DFT results

Crystal & Space group & System & Theory & Electron affinity χ [eV] \\
\hline
(001)-oriented Sn$_2$Zn$_2$SbAs$_3$ surface & C2 & top layer a half layer of Sb, then Zn, from the bulk band edges & HSE06 hybrid DFT & 4.00 \\
jadeite (AlNaSi$_2$O$_6$) & C2/c & (100) face, top layer a half layer of NaAl, then O, from the bulk band edges & HSE06 hybrid DFT & -1.05 \\
(111)-oriented HfRu$_2$Si surface & Fm-3m & top layer a half layer of Ru, then Hf, from the bulk band edges & HSE06 hybrid DFT & 2.54 \\
(110)-oriented CoCs$_3$Cl$_5$ surface & I4/mcm & top layer Cs, then 2 Cl, from the bulk band edges & r2SCAN+U+rVV10 & 2.46 \\
(10-11)-oriented alpha-NaFeO2-type CeKS$_2$ surface & - & top layer a half layer of K, then S, from the bulk band edges & r2SCAN+rVV10 & 2.04 \\
(210)-oriented AlIn$_3$Sb$_4$ surface & P-43m & top layer a half layer of In, then Sb, from the bulk band edges & r2SCAN+rVV10 & 4.08 \\
(10-1)-oriented C$_{16}$H$_6$O$_8$Zn$_2$ surface & C2/c & top layer O, then CO and H, from the bulk band edges & HSE06 hybrid DFT & 4.82 \\
(110)-oriented ZnCd$_3$S$_4$ surface & P-43m & top layer S, then 2 Cd, from the bulk band edges & HSE06 hybrid DFT & 4.30 \\
(001)-oriented Ga$_7$InN$_8$ surface & Cm & top layer Ga$_2$N, then N, from the bulk band edges & HSE06 hybrid DFT & 3.76 \\
angelellite (Fe$_4$O$_{11}$As$_2$) & - & (001) face, top layer O, then FeO, from the bulk band edges & HSE06 hybrid DFT & 4.24 \\
In5As3S3 & Pmm2 & (010) surface, ending in InAs over InS, from the bulk band edges & r2SCAN+rVV10 & 4.65 \\
(332)-oriented barium phosphide surface & Ia-3 & top layer Ba, then Ba, a half layer of P, Ba$_2$P$_2$, Ba$_3$P$_2$ (out of Ba$_5$P$_2$) and Ba, from the bulk band edges & r2SCAN+rVV10 & 1.50 \\
CsI4 & P21/c & (102) surface, ending in I over CsI, from the bulk band edges & HSE06 hybrid DFT & 3.78 \\
CaBiO3 & P21/c & (010) surface, ending in O over O and CaO, from the bulk band edges & HSE06 hybrid DFT & 3.67 \\
(10-12)-oriented VMg$_2$O$_3$ surface & P-3m1 & top layer VMg2O3, then VMg2O3, from the bulk band edges & r2SCAN+U & -0.25 \\
(100)-oriented PZT 75/25 surface & I4mm & top layer Zr$_3$TiO$_8$, then Pb$_4$O$_4$, from the bulk band edges & r2SCAN meta-GGA & 2.90 \\
(110)-oriented VHfO$_4$ surface & I4$_1$md & top layer O, then O and HfV, from the bulk band edges & r2SCAN+U & 5.25 \\
(01-15)-oriented 3R-copper indium oxide surface & - & top layer a half layer of Cu, then InO$_2$, from the bulk band edges & r2SCAN meta-GGA & 4.09 \\
(101)-oriented AlGaAg$_2$Se$_4$ surface & I-4 & top layer Ag, then Se, Ag, Se and Ga, from the bulk band edges & r2SCAN+rVV10 & 4.28 \\
(100)-oriented MgV$_4$O$_{10}$·4H$_2$O surface & P-1 & top layer O, then H, from the bulk band edges & r2SCAN+U & 4.84 \\
(111)-oriented half-Heusler PdYSb surface & F-43m & top layer Y, then Pd, from the bulk band edges & HSE06 hybrid DFT & 2.77 \\
(110)-oriented AlHg$_2$AgTe$_4$ surface & I-42m & top layer Te, then 2 Hg, from the bulk band edges & r2SCAN+rVV10 & 4.76 \\
(101)-oriented copper aluminum diselenide surface & P4$_2$/m & top layer Se, then AlSe, from the bulk band edges & HSE06 hybrid DFT & 3.13 \\
Cu2InGaTe2Se2 & C2 & (11-1) surface, ending in Cu over Te, from the bulk band edges & HSE06 hybrid DFT & 4.28 \\
(21-30)-oriented Sn$_3$BaO$_4$ surface & P-62c & top layer Sn (out of Sn$_2$O$_2$), then Sn and BaO, from the bulk band edges & r2SCAN meta-GGA & 2.20 \\
(01-1)-oriented Zr$_3$Y$_4$O$_{12}$ surface & P-1 & top layer 2 O, then O, from the bulk band edges & HSE06 hybrid DFT & 1.60 \\
(100)-oriented CuLa$_3$O$_2$S$_3$ surface & Pnma & top layer S, then LaO, from the bulk band edges & r2SCAN meta-GGA & 3.48 \\
gaspéite (nickel carbonate) & - & (10-14) face, top layer O, then NiCO, from the bulk band edges & HSE06 hybrid DFT & 2.89 \\
(100)-oriented HgMg$_3$Se$_4$ surface & Pmn2$_1$ & top layer MgHgSe$_2$, then Mg$_2$Se$_2$, from the bulk band edges & r2SCAN+rVV10 & 4.29 \\
(110)-oriented CrAlMgO$_4$ spinel surface & Imma & top layer a half layer of Mg, then AlCrO$_4$, from the bulk band edges & r2SCAN+U & 1.74 \\
(110)-oriented ZnCu$_2$SiSe$_2$S$_2$ surface & C2 & top layer a half layer of Se, then Cu, from the bulk band edges & r2SCAN meta-GGA & 4.35 \\
(101)-oriented InSbS$_4$ surface & Imma & top layer a half layer of Sb, then 3 S, from the bulk band edges & HSE06 hybrid DFT & 5.36 \\